DFT results

AgCuInGaTe4(110) in I-4
functional: r2SCAN meta-GGA
surface energy σ: 0.3 J/m2

Cd4BeTe5 in I-4, (121) surface
functional: r²SCAN+rVV10
surface energy σ: 0.5 J/m2

half-Heusler MgCuSn(110)
functional: r2SCAN meta-GGA
surface energy σ: 1.0 J/m2

NaSr3RuO6(01-12) in R-3c
functional: r2SCAN meta-GGA
surface energy σ: 1.1 J/m2